Calculated properties

Q: What does HSE06 give for the complex formed by chlorine on the oxygen site and strontium on the zirconium site in monoclinic ZrO2 (#14) (charge -2, spin 1/2, on the O site with 3 Zr at a mean 2.09 Å, about C1 symmetry, nucleus: O with 4 Zr at 2.13 to 2.23 Å, 2.15 Å from the atom with the most spin)?
A: The ¹⁷O A_iso is 0.08 MHz, the ¹⁷O anisotropic HFCC A_aniso (A∥ = A_iso + 2A_aniso) is -2.97 MHz, the ¹⁷O NQCC is -1.05 MHz, the asymmetry parameter of the electric-field-gradient (EFG) tensor is 0.77, the atomic spin population (Voronoi partitioning) is 0.040 electrons and the spin-up minus spin-down p occupation in the atom's PAW sphere is 0.003 electrons.

Q: What does rev-vdW-DF2 give for an antiparallel bilayer of SnS2 sliding from AbC AcB to AbC BaC stacking (under a vertical pressure of 4 GPa, sites lettered from the bottom, anions in capitals) (remark: not checked against measurements)?
A: The maximum interlayer shear stress is 1168 MPa.

Task: estimate the HSE06 result for Sc on Al's site next to a vacancy of N in wurtzite AlN (P63mc) (charge -2, spin 1/2, about C1 symmetry, nucleus: Al with 3 N at 1.95 to 1.97 Å, 2.81 Å from the atom with the most spin).
Answer: ²⁷Al C_Q -8.37 MHz, asymmetry parameter of the electric-field-gradient (EFG) tensor 0.31, atomic spin population (Voronoi partitioning) 0.125 electrons, PAW-sphere s spin population of the atom 0.018 electrons, spin-up minus spin-down p occupation in the atom's PAW sphere 0.022 electrons and d-projected spin magnetization within the atom's PAW sphere 0.005 electrons

Task: estimate the PBEsol + Landauer transport result for Zn substituting for Ru at the Σ3 (111)[1-10] symmetric tilt grain boundary in CsCl-type RuAl (6.49 solute atoms per nm²) (remark: the same calculation in r2SCAN missed its lab check on pure metals' clean boundaries; may not be converged).
Answer: RA_doped − RA_clean 0.52 fΩ m², RA product 2.02 fΩ m², electron reflection coefficient R (mean) 73.7 % and area-normalised Landauer conductance, G/A 0.3646 ×10¹⁵ S/m²

Task: estimate the HSE06 on r2SCAN geometries result for an O atom (bonded to 2 In and 1 Zn; 2.85 Å from the defect) at an O vacancy (charge 0; the missing O was bonded to 3 In and 2 Zn; nearest metals Zn at 1.6 Å, In at 1.9 Å, In at 2.4 Å, Zn at 2.4 Å and In at 2.7 Å) in amorphous oxide of In and Zn in the atomic ratio 1:2 (remark: such values missed their lab check; a learned potential made the glass; includes a lasting rearrangement of the glass).
Answer: ¹⁷O quadrupole coupling constant (C_Q) -3.60 MHz

Q: What does harmonic transition-state theory on RPBE//rev-vdW-DF2 give for the reaction CH3OH* → CH3* + OH* on Rh(111) precovered with 11.9 O per nm² (1.01 nm² cell)?
A: The log₁₀ of the forward rate constant k_f (s⁻¹) at 200 °C is -15.2, the log₁₀ of the forward rate constant k_f (s⁻¹) at 300 °C is -10.2, the log₁₀ of the forward rate constant k_f (s⁻¹) at 400 °C is -6.7, the log10 k_b (s⁻¹ per site, unit coverages) at 300 °C is -0.2 and the log₁₀ of the reaction probability per gas-surface collision at 300 °C, without blocking by the layer is -26.6.

Task: estimate the RPBE on r2SCAN geometries result for P substituting for Ni in amorphous Ni60Nb40 (mean of the per-site values) (remark: not checked against measurements; a learned potential made the glass; some hops differ from the host atom's; only 2 sites gave a value; sites were chosen for an easy hop of the host's atom).
Answer: binding energy to a neighboring Ni vacancy (positive = attractive) 0.17 eV

Task: estimate the RPBE//rev-vdW-DF2 result for the reaction Ru(cymene)(tmm)* → Ru(cyclo[C(CH(CH3)2)CHCHC(CH2)CHCH])(tmm)* + H* on Ru(0001) precovered with 7.5 CO per nm² (1.59 nm² cell, cymene: p-cymene, tmm: trimethylenemethane) (remark: the reactant is unbound in this method, so this means little).
Answer: forward barrier E_a,fwd, referenced to the adsorbed reactant 2.13 eV

Q: What does HSE06 give for an O vacancy next to 2 substitutional N on 2 neighboring O sites, near the interface of amorphous HfO2 on amorphous SiO2 (0.3 Å from interface 1 on the amorphous HfO2 side) (remark: one site in one model; involves a charge at which two N have bonded as N2 or its anion; the defect moves or rebonds away from this site)?
A: The integrated spin density in charge state +5 is 1 μB and the largest local magnetic moment by Hirshfeld analysis, on N, charge state +5 is 0.53 μB.

Task: estimate the r2SCAN result for C on O's site in alpha-Al2O3 (R-3c) (net spin 2 μB at charge 0 and 1 μB at charge -1) (remark: such values missed their lab check).
Answer: relaxation energy in charge state 0, from the equilibrium geometry of charge state -1 1.35 eV, electron–phonon coupling strength (Huang–Rhys factor) in charge state 0, from the geometry of charge state -1 19, effective phonon energy at charge 0, 0/-1 configuration coordinate 61 meV, relaxation energy in charge state -1, from the equilibrium geometry of charge state 0 1.42 eV, electron–phonon coupling strength (Huang–Rhys factor) in charge state -1, from the geometry of charge state 0 20 and effective phonon energy at charge -1, 0/-1 configuration coordinate 64 meV

Task: estimate the HSE06//r2SCAN+rVV10 result for the reaction OH(surface) + HF(g) → F(surface) + H2O(g) on F-for-OH exchanged Si(111) (0.9 per nm²) starting from one OH on every top Si (1.15 nm² surface cell) (remark: r2SCAN+rVV10 missed its lab check on metals).
Answer: integral reaction energy at this coverage, averaged from zero coverage -0.34 eV

Task: estimate the r2SCAN-D4//ωB97X-D3(BJ) result for the gas-phase ligand exchange SiH3N(CH3)2 + SnCl4 → SiH2ClN(CH3)2 + SnHCl3 (remark: not checked against measurements).
Answer: H(products) − H(reactants) at 298 K -44.7 kJ/mol